First-principles data

PBEsol on HSE06 geometries run on rutile (TiO2), Ta at the Ti position, charge 0, spin 1/2, about C2v symmetry, nucleus: Ti with 6 O at 1.86 to 2.03 Å, 2.86 Å from the atom with the most spin, the higher in isotropic coupling's size of 2 such (remark: not checked against measurements; the defect's images may have set the spin's place) finished: ⁴⁷Ti QCC = 22.0 MHz